Computed values

Crystal & Case & Functional & Remark & E(heaped or upright) − E(flat-lying) [eV] \\
\hline
Pd_6/β-Si$_3$N$_4$(10-10), NH$_2$ density 4.5 nm⁻², NH density 4.5 nm⁻² & before reaction with the surface & rev-vdW-DF2 & the same calculation in r2SCAN+rVV10 missed its lab check; an atom lies within the surface; a lower flat form between the capping groups may have been missed; the flat form isn't level & -0.63 \\